Computed values

When the point defect Sn_As (next to 1 Al and 3 Ga) in Ga2AlAs3 (Imm2, #44) (+0.75% biaxial strain in the (001) plane, 1/15 doping) is calculated with r²SCAN, the calculated widest gap in the density of states around EF is 1.136 eV and the calculated energy gap between occupied and unoccupied states is 0.000 eV.

When Au2Cu2InSn (I4mm, #107) is calculated with PBEsol, the ΔHf is -0.14 eV per atom.

We ran PET-OMAD-S (machine-learned potential) on ScIn3Ga2N6 (Cm, #8) and found that its ΔHf is -0.45 eV per atom.

When LiInW2O6 (Fm-3m, #225) is calculated with RPBE (remark: doubtful: it includes the strain energy of another functional's geometry), the ΔHf is -1.61 eV per atom.